Computed values

Crystal & Space group & Functional & E$_f$ [eV/atom] \\
\hline
Ca2Fe2P2N & C2/m & r2SCAN & -0.96 \\
Nb$_6$VMo & I4/mmm, tetragonal & r2SCAN & -0.02 \\
C$_{18}$H$_{14}$N$_4$ & P$\bar{1}$, triclinic & r2SCAN+rVV10 & 0.10 \\
Mg$_2$Rh$_5$GaSi$_2$ & P4/mbm, tetragonal & r2SCAN & -0.79 \\